Simulation summary

DFT-r2SCAN predicts that Zn2Pt2Ca2SrP4 (P-3m1) has a middle plasma frequency divided by the lowest of 15.9.
DFT-r2SCAN predicts that Zn2Pt4Ca2Sr3P6 (P-3m1) has a middle plasma frequency divided by the lowest of 17.8.